crystal	symmetry	system	theory	remark	O2 dissociation TS energy (RPBE) [eV]
CuAsTe	No. 62	(1 0 0) facet	RPBE	on (100), next to Cu and Te, at a higher saddle than the lowest, with the bond at 1.43 Å	1.05
LiCu5As2Se8	P-4	(102) surface	RPBE	on the LiCu2AsSe4 side of (102), next to As, Li and Se, at a higher saddle than the lowest, with the bond at 1.49 Å	0.82